According to DFT (LDA), rhombohedral CsKPt4Se6 [R3m] (remark: doubtful: it includes the strain energy of another functional's geometry) has an energy of mixing from CsPt2Se3 and KPt2Se3 in the R-3m structure of 7.356 meV/atom.
At the r2SCAN+rVV10 level, cubic CoAg3 [Pm-3m] (remark: doubtful) shows a density of states within about 0.4 eV of the Fermi level of 0.350 states/eV per atom and a spin polarisation near the Fermi level of -20.37 %.
At the DFT-PBE level, the (001) surface of tetragonal WSi2 [I4/mmm] (7.8 Å film) shows a density of states within about 0.2 eV of the Fermi level of 0.606 states/eV per atom.
At the DFT (LDA) level, a (11-20)-oriented trigonal SnGe4Si surface [P3m1] (H-passivated thin film, t = 4.1 Å) shows an ionization energy of 4.99 eV.
According to DFT (r2SCAN), S on the N site (S_N) (site 6 of 6) in trigonal Hf2ZrTa3N6 [P3m1] (1 of 24 replaced) has a density of states within about 0.4 eV of the Fermi level of 0.287 states/eV per atom.
At the DFT-PBE level, a (10-10)-oriented Fe2P-type barium chloride surface (13.9 Å thin film) (remark: doubtful: it includes the strain energy of another functional's geometry) shows a surface energy of 0.22 J/m².
According to BLYP, a neutral P vacancy defect (Vac_P) in WZ indium phosphide (36-atom supercell) (remark: doubtful) has a net spin moment of the cell of 0.221 μB and a largest spin moment on one atom of 0.031 μB.
At the MACE-MPA-0 (machine-learned potential) level, a neutral O vacancy defect (Vac_O) in tetragonal lithium scandate (LiScO2) [I4_1/amd] (32-atom supercell, elemental reference states) shows a formation energy of 6.99 eV.
At the DFT-PBE level, the (11-20) surface of CuZnSSe [P3m1] (3.8 Å film) shows a surface energy of 0.32 J/m².
At the PBE+D3(BJ) level, a sheet of monoclinic HfZrS4 [P2_1/m] (2-layer slab) shows a mean distance to the nearest neighbour of 2.544 Å, a height between the outermost atoms of 8.694 Å and a mean spacing of the layers of 5.767 Å.
At the DFT-PBEsol level, monoclinic H4MnO2Cl2 [C2/m] (remark: not the ground state) shows a computed widest gap near the Fermi level of 1.540 eV and a computed gap between filled and empty levels of 1.540 eV.
At the DFT-PBE level, a neutral Ge-on-Co antisite (4-fold site) in Ti4Co7Ge6 [Im-3m] (34-atom cell) shows a density of states within about 0.4 eV of the Fermi level of 0.726 states/eV per atom.
At the HSE06@PBE level, orthorhombic calcium hydride shows a computed smallest direct gap of 5.035 eV.
At the PET-OMAD-S (machine-learned potential) level, the (11-20) surface of InAlSb2 [R3m] (4.5 Å film) shows a surface energy of 0.45 J/m².
At the DFT (r2SCAN) level, orthorhombic Ti3Ta2Si3 [Ama2] shows a density of states within about 0.4 eV of the Fermi level of 0.709 states/eV per atom.
According to DFT-PBE, neutral interstitial Ag (Ag_i) in orthorhombic Au2Ag [Immm] (27-atom supercell, Ag-rich conditions) (remark: doubtful: it includes the strain energy of another functional's geometry) has a formation energy of 7.63 eV.